DFT results

the gas-phase reaction MoOF3 + H2 → Mo(O)HF2 + HF was studied in transition-state theory on PBE0-D3(BJ) (remark: not checked against measurements), where its log10 k_eff (s⁻¹) per molecule at 100 Pa co-reactant pressure and 200 °C equals -5.8, its log10 k_eff (s⁻¹) per molecule at 100 Pa co-reactant pressure and 300 °C equals -4.1 and its log10 k_eff (s⁻¹) per molecule at 100 Pa co-reactant pressure and 400 °C equals -3.0.
Ge on N's site in β-Si3N4 (P63/m) (on the N site with 3 Si neighbours at a mean 1.73 Å, net spin 1 μB at charge +2 and 0 μB at charge +1) was studied in DD-r²SCAN (remark: one charge is never the lowest (negative U)), where its generalised configuration coordinate offset ΔQ between the +2 and +1 charge states equals 1.31 amu^½ Å and its maximum atomic displacement between charge states +2 and +1 equals 0.12 angstrom.
Within r²SCAN, a freestanding [100]-oriented nanowire, 0.43 nm in diameter, of CuAl2 (I4/mcm) (6-atom Al4Cu2 repeat unit, axial transport at 300 K) (remark: not checked against measurements; partly reconstructed from the ideal cut) is found to have a ballistic Landauer conductance of 2.01 G₀, a conductance per unit cross-section in the ballistic limit of 1.08 ×10¹⁵ S/m², a ballistic conductance per unit area normalised by its bulk value of 1.17 and a σ/σ_bulk (same constant τ) of 1.04.
An In atom (bonded to 5 O; 2.58 Å from the defect) at interstitial H (charge +1; as a hydroxyl; nearest metals Zn at 2.2 Å, Zn at 2.4 Å, Zn at 2.5 Å, In at 2.6 Å and In at 2.7 Å) in amorphous oxide of In and Zn in the atomic ratio 1:1 was studied in HSE06 on r²SCAN geometries (remark: such values missed their lab check, which had only other elements; a learned potential made the glass; includes a lasting rearrangement of the glass; the sign means little, as η is near 1), where its QCC C_Q for In-115 equals -214 MHz.
Within scalar-relativistic ωB97M-V, an isolated pair of neutral Zn and Ag atoms (lowest electronic state found, classical scattering by the repulsive part of the potential, by centre-of-mass energy) (remark: not checked against measurements) is found to have a momentum-transfer cross section at 100 eV of 4.38 Å², a momentum-transfer cross section at 300 eV of 2.76 Å², a momentum-transfer cross section at 1000 eV of 1.48 Å² and a momentum-transfer cross section at 3000 eV of 0.801 Å².
Within r²SCAN-D4//ωB97X-D3(BJ), the product complex of the gas-phase reaction Si(CH3)3(NHSi(CH3)3) + Si(OH)3(Si(OH)3) → Si(CH3)3(Si(OH)3) + Si(CH3)3(NHSi(OH)3) (singlet; second reactant: a molecular model of an oxygen vacancy, which is an Si-Si bond; surface modeled: silica) (remark: not checked against measurements) is found to have a relative enthalpy ΔH at 298 K (isolated reactants taken as zero) of -75.3 kJ mol⁻¹.
Within B2GP-PLYP-D3(BJ)//ωB97X-D3(BJ), the gas-phase ion-pair formation e⁻ + B(NCO)3 → B(NCO)2⁺ + NCO⁻ + e⁻ (remark: not checked against measurements) is found to have a 0 K thermochemical limit for the reaction of 8.70 eV.
Within r²SCAN, the F_O defect in a-In-Ga-Zn-O with a cation ratio of In:Ga:Zn = 2:1:3 (at an O site originally bonded to Ga at 1.84 Å, Zn at 2.00 Å, Ga at 2.15 Å, In at 2.18 Å, Fermi level at the conduction band minimum, against ½F2 and ½O2) (remark: a learned potential made the glass; not checked against measurements; one site in one model; in a larger cell the conduction band may take its electrons) is found to have a defect formation energy, q = -1 of 0.52 eV.